DFT results

Crystal  System  Functional  Remark  Areal density of contacts from the film's Zr to the electrode's Ti [per nm²]  Shortest length of contacts from the film's Zr to the electrode's Ti [Å]  Mean length of contacts from the film's Zr to the electrode's Ti [Å]
zero-bias junction of FE Hf0.5Zr0.5O2(001) (Pca2_1) with Ti-terminated TiN(111) on both sides  6 cation planes thick, ordered alloy, rock-salt TiN strained to fit the film, abrupt single-domain model, polarization counted from cubic fluorite, at the interface that the polarization points toward  r²SCAN+rVV10  not checked against measurements; the film became distorted at an interface; the film reconstructed here  12.6  2.87  3.31